rev-vdW-DF2 predicts that neutral N at an interstitial site in trigonal MgLaPt (#157) (27 atoms per supercell, pure elements as reference) (remark: doubtful: it includes the strain energy of another functional's geometry) has a formation energy of -1.04 eV.